First-principles data

Calculations on Sr2CdO3 (I4/mmm) with GGA-PBEsol yield a calculated band gap of 1.47 eV.

With r²SCAN, we obtain for Y4Hf3 (I4/mmm) (+3% biaxial strain parallel to (001)) a calculated band gap of 0.00 eV.

With WC, we obtain for Sc4BAs2 (I4/mmm) a volume per atom of 19.1 Å3/atom.

Calculations on Sc5Hf3As8 (R-3m) with HSE06 yield an average DOS within approximately ±0.4 eV of the Fermi level of 0.271 states/eV per atom.

Calculations on Ba2MgAgAl4 (C2/m) (+0.8% uniaxial strain parallel to [010]) with r²SCAN yield a volume per atom of 28.6 Å3/atom.

Calculations on SmB5C (P4mm) with SevenNet-l3i5 (machine-learned potential) yield a volume per atom of 9.7 Å3/atom.

Calculations on Cs3H2F (I4/mmm) with LDA yield a harmonic mean of the directional hole effective masses of 0.827 mₑ and a median of the energy distribution of optical transitions of 7.520 eV.

Calculations on HfTi4MoSi4 (P4/m) (+2.4% uniaxial strain parallel to [110]) with LDA yield an average DOS within approximately ±0.2 eV of the Fermi level of 0.479 states/eV per atom.

Calculations on MgPd6Ga (P4/mmm) with PET-OMAD-S (machine-learned potential) yield an elastic stiffness constant C44 of 77.38 GPa and a Poisson's ratio (Voigt–Reuss–Hill average) of 0.389.

Calculations on ordered In0.2Al0.8P0.2Sb0.8 (I-4) (at a pressure of 1 GPa) with HSE06 yield a volume per atom of 27.7 Å3/atom.

Calculations on BaSrTi2O6 (P4mm) with HSEsol yield a calculated band gap of 3.22 eV. In experiments on Ba0.5Sr0.5TiO3 (alloy, Pm-3m), the optical gap is 3.2 eV (film, spin-coated at 8000 rpm on Si(100), annealed 850 C, reflectance Tauc plot).

With rMS-RPBEl, we obtain for ordered Hf0.5Zr0.5SnS4 (C2/m) a formation energy of -0.86 eV/atom.